DFT results

Task: estimate the the study of a defect in HSE06 (with r2SCAN's lattice and size correction) result for a phosphorus substitutional on silicon in O3SiSn (space group P2/c, No. 13).
Answer: acceptor transition level of the defect above the valence band maximum (HSE06) 2.90 eV, deepest defect level from the nearest band edge (HSE06) 0.62 eV and P donor level below the conduction band minimum (HSE06) 0.62 eV

Task: estimate the r²SCAN result for the Ag-Zn-In compound Ag8Zn4In (space group C2/m, No. 12).
Answer: r²SCAN adsorption energy of H2O -0.27 eV, r²SCAN adsorption energy of NH3 -0.55 eV and r2SCAN adsorption energy difference (H2O minus NH3) 0.277 eV